First-principles data

Within derived from the RPA on a second structure type (on r²SCAN's orbitals), zinc blende GaAs in F-43m is found to have an abs(E_RPA − E_RPA(rock salt)) of 403 meV/atom.
Within derived from the RPA on a second structure type (on r²SCAN's orbitals), zinc blende GaN in F-43m is found to have an abs(E_RPA − E_RPA(rock salt)) of 464 meV/atom.
Within derived from the RPA on a second structure type (on r²SCAN's orbitals), WZ InP is found to have an abs(E_RPA − E_RPA(rock salt)) of 244 meV/atom.
LiCl in P6_3mc was studied in derived from the RPA on a second structure type (on r²SCAN's orbitals), where its abs(E_RPA − E_RPA(rock salt)) equals 5 meV/atom.